Calculated properties

With HSE06, we obtain for a C–Ti defect pair (C_O–Ti_Ga) in β-Ga₂O₃ (charge 0, spin 1/2, on the Ga site with 6 O at a mean 2.00 Å and the O site with 3 Ga at a mean 1.87 Å, about Cs symmetry, nucleus: O with 2 Ga at 1.85 to 2.00 Å and 1 Ti at 1.92 Å, 2.89 Å from the atom with the most spin, mean of 2 alike) (remark: this charge is never the stable one; the sign means little, as η is near 1) a ¹⁷O NQCC of 3.70 MHz and a nuclear quadrupole coupling asymmetry η of 0.99.

Calculations on an Au–Li defect pair (Au_Si–Liᵢ) in diamond cubic Si [Fd-3m] (net spin 3 μB at charge +1 and 2 μB at charge 0) with HISS (remark: the spin is unsure) yield a configuration coordinate displacement ΔQ for the +1/0 transition of 1.14 amu^½ Å and a maximum atomic displacement between charge states +1 and 0 of 0.06 Å.

Calculations on the elementary step MoCl₄* → MoCl₃* + Cl* on Cl-covered Mo(321) with 7.2 preadsorbed Cl atoms per nm² (1.11 nm² cell) with RPBE//rev-vdW-DF2 (remark: the saddle has no imaginary mode on a rigid slab; the layer rearranges into a higher form than its reference, and a lower one may exist; the saddle is mainly another motion than the bond's breaking; the top lies below the separated reactants or products) yield an ETS relative to the gas-phase reactant of 0.20 eV and a transition-state energy relative to that on the clean surface, both referenced to the gas phase of 3.92 eV.

With B3LYP-D4/C-PCM, we obtain for the third transition state in the aqueous cleavage of the Ge-O bond of Ge(GeH3)(OH)2-OGeH3 (a cluster model of germanium's native oxide) by HF with H3O⁺ (3 further explicit waters, etchant at 1 mol/L, its parts already together, associative path; at this point: Ge-O breaks) an internuclear distance of the scissile Ge–O bond to the leaving group of 2.994 Å and an unsigned wavenumber of the imaginary mode of 72 cm^-1.

With r2SCAN ΔSCF on r2SCAN+rVV10 geometries, we obtain for an O atom (in C2H6O2Sb; bonded to H and Sb; accepting an H bond from O, donating an H bond to O) of the adsorbed product of the step O-Sb(OEt)2* + H2O → O-Sb(OH)(OEt)* + EtOH (earlier: Sb(OEt)3 binds at O-H and loses OEt as EtOH) on α-cristobalite SiO₂(101) slab with single (Q3) silanols at a coverage of 4.9 nm⁻² (coverage 0.61 per nm²) (remark: its lab check passed, but had no case like this; the product may have lower forms; less sure, as electrons probably drifted into a level that the hole pulls down) an EB(O 1s) (adsorbate-free surface E_vac = 0, calibrated to one experimental line) of 537.80 eV, a XPS chemical shift of O 1s from the substrate component of -0.17 eV and a final-state component of the O 1s CLS (referenced to the substrate line) of -0.32 eV.

With rev-vdW-DF2, we obtain for SiH₂Cl₂ adsorbed on Si-terminated IrSi(011) (axes b < a < c) with 10.2 F per nm² adsorbed beforehand (1.57 nm² cell) (remark: this method missed its lab check on clean surfaces; the surface itself rearranges; the layer rearranges into a lower form than its reference; an adsorbed state may be short-lived; it may split as it lands; the layer has a lower arrangement that the search missed; the search may have missed a lower arrangement of the layer; may include a further rebuilding of the surface; it binds differently on the clean surface) a shift in adsorption energy vs. the clean surface (positive if weaker) of 0.35 eV.

Calculations on the reaction NiCp(NO)* → Ni(Cp)* + NO* on Al/Ni-terminated NiAl(110) precovered with 22.4 Ni per nm² (0.94 nm² cell) with RPBE//rev-vdW-DF2 (remark: the surface itself rearranges; the layer rearranges into a higher form than its reference, and a lower one may exist; an adsorbed state may be short-lived) yield an activation energy (Ea) relative to the adsorbed reactant state of 0.98 eV.

Calculations on tetragonal P42/nmc Hf₀.₇₅Zr₀.₂₅O₂ with Ca substituting 3.12% of the cation sites and charge-compensating vacancies on 1.56% of the O sites (stress-free, one quasi-random Hf23Zr8CaO63 cell) with r2SCAN (remark: the same calculation in r2SCAN+rVV10 missed its lab check; linear only in small fields; functionals disagree widely) yield an εr^S (static, mean) of 87.5, a lowest principal static dielectric constant at constant strain of 19.5, an intermediate principal static dielectric constant at constant strain of 87.2 and a highest principal static k value at fixed strain of 155.7.

With r2SCAN+rVV10//rev-vdW-DF2, we obtain for OH adsorbed on (111)-oriented rhodium after prior adsorption of 1.9 C₅H₅ groups per nm² (1.57 nm² cell) (remark: the same calculation in rev-vdW-DF2 missed its lab check on clean surfaces; the slab's lower magnetic state isn't used; the clean surface's cell may differ in width) a shift in adsorption energy vs. the clean surface (positive if weaker) of 0.05 eV.

Calculations on an O atom (bonded to 1 In and 2 Ga; 3.16 Å from the defect) at interstitial H (charge +1; as a hydroxyl; nearest metals In at 2.4 Å, Ga at 2.4 Å, Ga at 2.5 Å, In at 2.6 Å and In at 3.8 Å) in amorphous ternary oxide containing indium and gallium in a mole ratio of 1 to 1 with LAK on r2SCAN geometries (remark: such values missed their lab check; a learned potential made the glass) yield a ¹⁷O NMR quadrupolar coupling parameter C_Q of 3.57 MHz.

Calculations on an O atom (bonded to 2 Si at 1.65 to 1.66 Å with an angle of 147°; 2.5 Å from the defect's centre; 1.2 Å into the amorphous SiO2 from the interface) at a Si dangling bond (backed by two Si and one Ge, a model of the Pb1 centre) with added OH (charge 0; 0.2 Å into the amorphous SiO2 from the interface) in a stack of SiO₂ on Si₀.₇₅Ge₀.₂₅(001) biaxially strained to the Si lattice constant with r2SCAN ΔSCF on HSE06 geometries (remark: atoms' shifts narrowly missed their lab check; one small model of the interface; the alloy is an ordered stand-in) yield an O 1s chemical shift relative to the same atom in the absence of the defect of 0.39 eV.

Calculations on an O atom (bonded to 1 In and 2 Ga; 3.02 Å from the defect) at an O vacancy holding one H (charge -1; as H on metal; the missing O was bonded to 2 Ga and 1 Zn; nearest metals Ga at 1.4 Å, Ga at 2.1 Å, Zn at 2.6 Å, Ga at 2.9 Å and Ga at 3.1 Å) in non-crystalline In–Ga–Zn oxide with [In]:[Ga]:[Zn] = 1:2:1 with HSE06 on r2SCAN geometries (remark: such values missed their lab check; a learned potential made the glass; it may ionize in a larger cell; metals trap two of the electrons, and in HSE06 such forms are almost never as stable as charge +1) yield a ¹⁷O NMR quadrupolar coupling parameter C_Q of 4.12 MHz.

Calculations on the reaction Sr-O + HCl → Sr-Cl + H-O of one molecule with one Sr-O bond in SrTiO₃ (amorphous) (at one 2.59 Å bond picked as typical, with the attacked Sr bonded to 7 O, and the leaving O to 1 Ti and 3 Sr at angles of 89°, 97° and 110° to the bond) with r2SCAN+rVV10 (remark: this method missed its lab check on reaction energies; a learned potential made the glass; other bonds change too; the search is unsure in glasses with a metal; the molecule falls apart with no barrier; includes a lasting rearrangement of the glass) yield a ΔE_rxn (vs. free molecule + empty glass, negative = favourable) of -0.38 eV.

Calculations on N substituting for O near the a-Al₂O₃/a-In₃GaZn₂O₈ interface (2.4 Å into the amorphous In3GaZn2O8 from interface 1) with HISS (remark: one site in one model; a metastable level in HSE06; the glass itself may hold the carrier; includes a wider rearrangement of the stack; its depth differs with its charge; the same calculation in HSE06 missed its lab check) yield a thermodynamic charge-state transition energy (+5/+4) measured from the valence band top of amorphous In₃GaZn₂O₈ of 2.47 eV.

Calculations on an O atom (bonded to 4 Zn; 3.39 Å from the defect) at an O vacancy (charge 0; the missing O was bonded to 1 In and 3 Zn; nearest metals Zn at 1.7 Å, In at 1.8 Å, Zn at 2.1 Å, Zn at 2.2 Å and Zn at 3.2 Å) in amorphous ternary oxide containing indium and zinc in a mole ratio of 1 to 5 with r2SCAN (remark: not checked against measurements; a learned potential made the glass; includes a lasting rearrangement of the glass; with the core hole its sign may differ) yield an initial-state O 1s core-level binding energy shift relative to the O average in the defect-free film of 0.33 eV and an initial-state contribution to the O 1s binding energy shift, referenced to the same atom with no defect present of 0.25 eV.

Calculations on SiH₄ on Ru/Si-terminated RuSi(110) (CsCl type) with 7.2 Cl/nm² precoverage (0.97 nm² cell) with RPBE//rev-vdW-DF2 (remark: the same calculation in rev-vdW-DF2 missed its lab check on clean surfaces; the surface itself rearranges; the layer rearranges into a higher form than its reference, and a lower one may exist) yield a ΔE_ads (negative for stable adsorption) of 0.03 eV.

With rev-vdW-DF2, we obtain for CH₃C(CH)O* → CH₃C(C)O* + H* on Pt(111) a length of the breaking C-H bond in the transition state of 1.42 Å, an imaginary frequency of the transition state (magnitude, rigid slab) of 515 cm^-1, a net Bader charge of the adsorbate at the transition state of -0.15 e and a ΔE_ZPE‡ for the forward reaction of -0.17 eV.

Calculations on a Si–Si defect pair (Si_Al–Si_Al) in 2H-AlN (charge 0, C1 but nearly Cs symmetry, atom: the defect's Si with the shorter distance to its nearest N, with 4 N as neighbours) with r2SCAN yield an on-site IFC along the stiffest principal axis (rest of the lattice fixed) of 36.9 eV/Å², a middle eigenvalue of the on-site force-constant matrix with all other atoms held fixed of 29.3 eV/Å² and a minimum principal value of the onsite force-constant tensor Φii (all other atoms clamped) of 27.8 eV/Å².

Calculations on the reaction HCOOH* → HCOO* + H* on Ir(111) precovered with 7.8 CO per nm² (1.03 nm² cell) with harmonic transition-state theory on rev-vdW-DF2 (remark: this method missed its lab check on clean surfaces' barriers; the layer rearranges into a higher form than its reference, and a lower one may exist) yield a decadic logarithm of the forward rate coefficient in s⁻¹ at 200 °C of 9.5, a decadic logarithm of the forward rate coefficient in s⁻¹ at 300 °C of 10.1, a decadic logarithm of the forward rate coefficient in s⁻¹ at 400 °C of 10.6 and a log₁₀(k_−1/s⁻¹), reverse step, per site with θ = 1 for each reacting adsorbate, T = 300 °C of 5.8.

Calculations on the 10 O atoms (those within 4 Å of the defect) at an O vacancy (charge +2; the missing O was bonded to 3 Ga; nearest metals Ga at 2.3 Å, Ga at 2.4 Å, Ga at 2.7 Å, Zn at 2.9 Å and Ga at 3.1 Å) in amorphous ternary oxide containing gallium and zinc in a mole ratio of 2 to 1 with r2SCAN (remark: not checked against measurements; a learned potential made the glass; includes a lasting rearrangement of the glass; without the cell's charged background, about 0.2 eV higher per unit of positive charge) yield a mean initial-state ΔEB(O 1s) relative to the same atoms with no defect of 0.21 eV.

With a mean-field microkinetic model on RPBE//rev-vdW-DF2 (worse than guessing on published processes), we obtain for thermal ALD of TaN on N-terminated ε-TaN(10-11) from Ta(N(CH3)2)5, then N2H4 (doses: 10 Pa for 2 s then 100 Pa for 10 s, with 5 s purges) (remark: this model missed its lab check; the model lacks some of a nitride's states, so a lack of growth may be false; the model has no sink for the precursor's carbon, so any that stays limits growth; no growth of TaN; that may be false, as this functional puts deposition too far uphill) a net number of N atoms deposited per unit area per cycle at 400 °C of 0.00 atoms/nm² and a net number of Ta atoms deposited per unit area per cycle at 400 °C of 0.00 atoms/nm².

With r2SCAN+rVV10, we obtain for the band of the symmetric Si-C stretch of CH3 bonded to Si (one mode per cell) at the reacting site after the step O-H* + O-SiMe2(NMe2)* → (O)2SiMe2* + HNMe2 (earlier: SiMe2(NMe2)2 binds at O-H and loses NMe2 as HNMe2) on hydroxylated α-Al2O3(0001), with 15.3 bridging OH per nm² (1.4 nm² cell) (remark: such values missed their lab check in r2SCAN+rVV10; the product may have lower forms) an ω_harm of 709 cm^-1 and a harmonic wavenumber ν̃ of the deuterated analogue (D instead of H) of 633 cm^-1.

With rev-vdW-DF2, we obtain for subsurface interstitial F under the Si/Ti-terminated Ti5Si3(0001) surface (2.1 F atoms/nm², most stable site up to 2.15 Å deep) (remark: this method missed its lab check on pure metals; not fully relaxed; reference state: not fully relaxed) an energy relative to adsorbed F of 1.41 eV.

Calculations on carbon substituting for silicon with added hydrogen close to the interface between HfO₂ and Si(001) (3.2 Å into the Si from interface 1, the upper (001) face of Si against HfO2) with HSE06 (remark: one site in one model; shallow levels aren't counted; the passivant doesn't stay bonded at the defect; its depth differs with its charge) yield a preferred charge state for a Fermi level at the Si valence-band edge of 1 e and a stable charge state at the Si CBM of -1 e.